compound, space group, theory, magnetization M [Bohr magnetons per atom]
Ti4TaIr, P4/mmm, DFT-r2SCAN, 0.00
tetragonal Pd-Au-Sn compound Pd4Au3Sn, I4/mmm, DFT-r2SCAN, 0.00